Q: What does binary-encounter-Bethe (BEB) theory on Hartree-Fock orbitals with an ωB97M-V threshold give for gaseous InMeF2 (name: difluoro(methyl)indium) (remark: not checked against measurements)?
A: The electron-impact total ionization cross section (TICS) at 100 eV is 8.08 Å², the electron-impact total ionization cross section (TICS) at 200 eV is 7.23 Å², the electron-impact total ionization cross section (TICS) at 500 eV is 4.73 Å² and the electron-impact total ionization cross section (TICS) at 1000 eV is 3.00 Å².

Task: estimate the binary-encounter-Bethe (BEB) theory on Hartree-Fock orbitals with an ωB97M-V threshold result for gaseous ZrCl2Br2 (name: dibromodichlorozirconium) (remark: not checked against measurements; Hartree-Fock's electronic state may differ from DFT's).
Answer: electron-impact total ionization cross section (TICS) at 100 eV 16.0 Å², electron-impact total ionization cross section (TICS) at 200 eV 12.3 Å², electron-impact total ionization cross section (TICS) at 500 eV 7.05 Å² and electron-impact total ionization cross section (TICS) at 1000 eV 4.23 Å²

Task: estimate the binary-encounter-Bethe (BEB) theory on Hartree-Fock orbitals with an ωB97M-V threshold result for gaseous BH3(OMe2) (name: (dimethyl ether)trihydridoboron) (remark: not checked against measurements).
Answer: electron-impact total ionization cross section (TICS) at 100 eV 9.89 Å², electron-impact total ionization cross section (TICS) at 200 eV 7.92 Å², electron-impact total ionization cross section (TICS) at 500 eV 4.67 Å² and electron-impact total ionization cross section (TICS) at 1000 eV 2.84 Å²

Q: What does binary-encounter-Bethe (BEB) theory on Hartree-Fock orbitals with an ωB97M-V threshold give for gaseous HfCl3(NCO) (name: trichloro(isocyanato)hafnium) (remark: not checked against measurements; Hartree-Fock's electronic state may differ from DFT's)?
A: The electron-impact total ionization cross section (TICS) at 100 eV is 15.7 Å², the electron-impact total ionization cross section (TICS) at 200 eV is 12.7 Å², the electron-impact total ionization cross section (TICS) at 500 eV is 7.52 Å² and the electron-impact total ionization cross section (TICS) at 1000 eV is 4.58 Å².

Task: estimate the binary-encounter-Bethe (BEB) theory on Hartree-Fock orbitals with an ωB97M-V threshold result for gaseous MoO2EtCl (name: chloro(ethyl)dioxomolybdenum) (remark: not checked against measurements; Hartree-Fock's electronic state may differ from DFT's).
Answer: electron-impact total ionization cross section (TICS) at 100 eV 13.9 Å², electron-impact total ionization cross section (TICS) at 200 eV 11.5 Å², electron-impact total ionization cross section (TICS) at 500 eV 6.99 Å² and electron-impact total ionization cross section (TICS) at 1000 eV 4.29 Å²

Q: What does binary-encounter-Bethe (BEB) theory on Hartree-Fock orbitals with an ωB97M-V threshold give for gaseous Sc(OH)3 (name: trihydroxoscandium) (remark: not checked against measurements; Hartree-Fock's electronic state may differ from DFT's)?
A: The electron-impact total ionization cross section (TICS) at 100 eV is 8.76 Å², the electron-impact total ionization cross section (TICS) at 200 eV is 7.53 Å², the electron-impact total ionization cross section (TICS) at 500 eV is 4.71 Å² and the electron-impact total ionization cross section (TICS) at 1000 eV is 2.93 Å².

Task: estimate the binary-encounter-Bethe (BEB) theory on Hartree-Fock orbitals with an ωB97M-V threshold result for gaseous SF4Cl (name: chlorotetrafluorosulfur) (remark: not checked against measurements).
Answer: electron-impact total ionization cross section (TICS) at 100 eV 8.80 Å², electron-impact total ionization cross section (TICS) at 200 eV 7.88 Å², electron-impact total ionization cross section (TICS) at 500 eV 5.11 Å² and electron-impact total ionization cross section (TICS) at 1000 eV 3.23 Å²

Q: What does binary-encounter-Bethe (BEB) theory on Hartree-Fock orbitals with an ωB97M-V threshold give for gaseous GeEtCl3 (name: trichloro(ethyl)germane) (remark: not checked against measurements)?
A: The electron-impact total ionization cross section (TICS) at 100 eV is 16.3 Å², the electron-impact total ionization cross section (TICS) at 200 eV is 12.7 Å², the electron-impact total ionization cross section (TICS) at 500 eV is 7.31 Å² and the electron-impact total ionization cross section (TICS) at 1000 eV is 4.39 Å².